Simulation summary

## C vacancy with added 4 H near the interface of SiO2 on the polar faces of 4H-SiC, 3.8 Å inside 4H-SiC from interface 1, SiO2/4H-SiC on the (0001) Si face
HISS results
remark: one site in one model; a metastable level in HSE06; the same calculation in HSE06 missed its lab check
ε(+2/+1) − E_VBM, 4H-SiC: 1.88 eV